Calculated properties

| compound | symmetry | system | functional | result |
|---|---|---|---|---|
| tetragonal Ta2Ti2O9 | I4_1/amd | - | r²SCAN | magnetic moment per atom 0.00 μ_B/atom |
| cubic NdSr3Ge4O12 | Im-3m | - | r²SCAN+rVV10, from the optical spectrum | Drude plasma frequency 3.44 eV |
| orthorhombic AlTiSi | Cmcm | spin-orbit: if heavy | r²SCAN | intrinsic (phonon-limited) resistivity along the easy transport direction at 300 K 8.99 μΩ cm; ratio of the largest to the smallest principal resistivity 3.07; phonon contribution to the resistivity at 77 K from Ziman's formula with the r2SCAN functional and any spin-orbit coupling (SOC) correction 1.14 μΩ cm; phonon-limited TCR at 300 K (r2SCAN, including any SOC correction) 0.410 % per K; τ_Drude (300 K, r2SCAN, SOC-corrected where applicable) 17.1 fs; plasma frequency ωp (r²SCAN, with any spin-orbit correction) 4.46 eV |
| orthorhombic TiSc3N4 | Cmmm | - | r²SCAN | V/N 10.8 Å^3/atom |